First-principles data

Gd6 O12 W1 (R-3); r²SCAN; mean Gd Bader volume: 14.6 Å3; mean W Bader volume: 8.8 Å3; mean O Bader volume: 14.3 Å3
Cs2 Np1 Se4 (I4/mmm); HSE06; theoretical band gap in one spin channel: 2.76 eV
In3Sn3Se8 (R-3m); r2SCAN+rVV10; Bader partial charge averaged over In sites: 1.16 e; Bader partial charge averaged over Sn sites: 1.04 e; Bader partial charge averaged over Se sites: -0.83 e
NaLuZn2F8 (I422); r²SCAN; density of states effective mass for electrons: 0.56 mₑ; effective conduction band density of states (300 K): 1e+19 cm⁻³; E<sub>CB2</sub> − E<sub>CB1</sub>: 2.87 eV; hole effective mass m<sub>h</sub>*: 2.6 mₑ; DOS effective mass m*<sub>DOS</sub> (holes): 5.5 mₑ; valence band effective density of states N<sub>v</sub> at 300 K: 3.2e+20 cm⁻³